First-principles data

MACE-MPA-0 (machine-learned potential) run on PtPdNi₂Si₃Ge in Pm finished: K0 = 157 GPa
MACE-MPA-0 (machine-learned potential) run on V₂Ru in P-3m1 finished: minimum optical phonon frequency ω_min at the Γ point (imaginary modes negative) = 173.5 cm-1